Simulation summary

HSE06-D3(BJ)//r2SCAN+rVV10 with a CCSD(T) cluster correction predicts that the etch step (*N)2(*NH)SiF + HF(g) + HF(g) → (*N)(*NH)SiF2 + *NH + HF(g) (HF breaking the Si-N back bond (to *N), with a second HF as the proton's relay) on β-Si3N4(0001) with 6.0 OH and 6.0 NH per nm² (1.50 nm² cell) (remark: not checked against measurements; the surface is metastable, as it has a lower form) has an E(slab with both reactants co-adsorbed) − E(slab) − ΣE(isolated molecules) of -0.92 eV. HSE06-D3(BJ)//r2SCAN+rVV10 with a ωB97M-V cluster correction gives the etch step (*O)2Si(CH3)2 + HF(g) + H2O(g) → (*O)2SiF(CH3) + CH4(g) + H2O(g) (HF replacing CH3, with H2O as the proton's relay) on a-SiO2 surface at a coverage of 4.1 Si-CH3 nm⁻² (attack on the 1.85 Å bond of the Si with pre-reaction bonds to O (1.64, 1.65 Å) and C (1.84, 1.85 Å), in a cell of 1.45 nm²) (remark: not checked against measurements; one patch of a glass that a learned potential made; one site of one small amorphous model) an E(slab with both reactants co-adsorbed) − E(slab) − ΣE(isolated molecules) of -1.03 eV.